formula & symmetry & system & method & reaction energy for replacement of a hole by a proton [eV] \\
\hline
orthorhombic Ba$_{2}$SiO$_{4}$ & - & hydrogen interstitial defect & derived from the study of a defect (r2SCAN, against HSE06's band edges), and from the study of self-trapping (r2SCAN, with the carrier's self-interaction removed) & -1.25 \\
palmierite-type Ba$_{3}$V$_{2}$O$_{8}$ & - & - & derived from the study of a defect (r2SCAN, against HSE06's band edges), and from the study of self-trapping (r2SCAN, with the carrier's self-interaction removed) & -1.69 \\
ferroelectric LiNbO3 & R3c & - & derived from the study of a defect (r2SCAN, against HSE06's band edges), and from the study of self-trapping (r2SCAN, with the carrier's self-interaction removed) & -1.89 \\
tetragonal Mg$_{2}$TiO$_{4}$ & - & hydrogen interstitial defect & derived from the study of a defect (r2SCAN, against HSE06's band edges), and from the study of self-trapping (r2SCAN, with the carrier's self-interaction removed) & -1.23 \\
orthorhombic BaTm$_{2}$O$_{4}$ & Pnma & - & derived from the study of a defect (r2SCAN, against HSE06's band edges), and from the study of self-trapping (r2SCAN, with the carrier's self-interaction removed) & -1.26 \\
BaHfSi3O9 & P-6c2, hexagonal & - & derived from the study of a defect (r2SCAN, against HSE06's band edges), and from the study of self-trapping (r2SCAN, with the carrier's self-interaction removed) & -1.22 \\
orthorhombic HfSnO$_{4}$ & Cmmm & - & derived from the study of a defect (r2SCAN, against HSE06's band edges), and from the study of self-trapping (r2SCAN, with the carrier's self-interaction removed) & -1.57 \\
monoclinic K$_{3}$Er$_{2}$(PO$_{4}$)$_{3}$ & C2/c & - & derived from the study of a defect (r2SCAN, against HSE06's band edges), and from the study of self-trapping (r2SCAN, with the carrier's self-interaction removed) & -0.94 \\
orthorhombic SrSnO3 & Pnma & - & derived from the study of a defect (r2SCAN, against HSE06's band edges), and from the study of self-trapping (r2SCAN, with the carrier's self-interaction removed) & -1.22 \\
monoclinic ZrTa$_{2}$O$_{7}$ & Cm & - & derived from the study of a defect (r2SCAN, against HSE06's band edges), and from the study of self-trapping (r2SCAN, with the carrier's self-interaction removed) & -1.19 \\
SrSi3O7 & P21 & - & derived from the study of a defect (r2SCAN, against HSE06's band edges), and from the study of self-trapping (r2SCAN, with the carrier's self-interaction removed) & -1.41 \\
monoclinic NaGa$_{3}$O$_{5}$ & C2/m & - & derived from the study of a defect (r2SCAN, against HSE06's band edges), and from the study of self-trapping (r2SCAN, with the carrier's self-interaction removed) & -0.45 \\